Computed values

Compound, Space group, Method, Remark, Density ρ [g/cm3]
BaAg₂AsS₄, #23, r2SCAN+rVV10, elastically unstable, 4.83
Ni₂As, #129, r2SCAN, elastically unstable, 8.61